{"formula": "Hf₅Ti₃C₈", "sg": "Cm", "case": "substitutional Cl on the C site (site 4 of 8), 1 in 24", "xc": "GGA-PBEsol", "average DOS within approximately ±0.4 eV of the Fermi level [states/eV per atom]": 0.181}